crystal & symmetry & functional & magnetic moment [μB per atom] \\
\hline
Ti4CH3 & R-3m & r²SCAN+rVV10 & 0.00 \\
roquesite (CuInS2) & - & DFT-HSE06 & 0.00 \\
BaSiAs2 & I-42d & DFT-r2SCAN & 0.00 \\
AuThNTe & P4/nmm & r²SCAN+rVV10 & 0.00 \\
double perovskite Sr2YTaO6 & - & DFT-r2SCAN & 0.00 \\
YOBr & R-3m & DFT-r2SCAN & 0.00 \\
SrRu3C & Pm-3m & DFT-r2SCAN & 0.00 \\
Ti3Nb2Sn3 & P63/mcm & DFT (LDA) & 0.00 \\
YZrSi2 & P21/m & DFT-PBE & 0.00 \\
KIF6 & R-3 & vdW-DF-cx & 0.00 \\
RbPd2As2 & I4/mmm & DFT-r2SCAN & 0.00 \\
monoclinic Cs2CdI4 & P21/m & r²SCAN+rVV10 & 0.00 \\
Cs2KBiF6 & R-3 & DFT-r2SCAN & 0.00 \\
alpha-CsCl & Pm-3m & r²SCAN+rVV10 & 0.00 \\
LaThPbSb & P4/nmm & DFT-r2SCAN & 0.00 \\
LiSr2Cu3Se4 & Pmn21 & r²SCAN+rVV10 & 0.00 \\
Nb4Hg2C3 & P-3m1 & r²SCAN+rVV10 & 0.00 \\
Zn2SbI & P-3m1 & r²SCAN+D4 & 0.00 \\
LaTh3N5 & Cm & DFT-r2SCAN & 0.00 \\
InTaN2 & P-6m2 & DFT-r2SCAN & 0.06 \\
GaAl3O6 & Pna21 & DFT-r2SCAN & 0.00 \\
CaMg2N2 & P-3m1 & DFT-r2SCAN & 0.00 \\
LaPaF8 & P422 & DFT-r2SCAN & 0.00 \\
ZrSnTe & P4/nmm & r²SCAN+rVV10 & 0.00 \\
YScNi & Fmmm & DFT-PBE & 0.00 \\
ScMo3 & Pm-3n & DFT-r2SCAN & 0.00 \\
RbAs4O6Br & P6/mmm & vdW-DF3-opt2 & 0.00 \\
Y4Sn3 & I-43d & DFT-r2SCAN & 0.00 \\
RbBaBiF6 & Cm & DFT-r2SCAN & 0.00 \\
Cs2Mg2(SO4)3 & P63 & DFT-r2SCAN & 0.00 \\
Na2ZrTeO6 & P21/c & DFT-r2SCAN & 0.00 \\
Li2Cr3VO8 & R-3m & r²SCAN+U & 0.00 \\